DFT results

r²SCAN + T-matrix and Boltzmann transport predicts that a Mg_C center in 3C-carborundum (F-43m) (charge state +1, 1 unpaired electron, off-center Mg, resembling a vacancy-interstitial pair, phonon-carrier scattering neglected, defect concentration 1×10²⁰ cm⁻³) (remark: this method missed its lab check on dopants that give free carriers; leaves out scattering by the defect's spin or reorientation; may not be converged in the phonon mesh; rough, as its electronic state depends on the k-points) has a phonon thermal conductivity at 300 K with the defect's mass mismatch but unchanged force constants of 452 W m⁻¹ K⁻¹.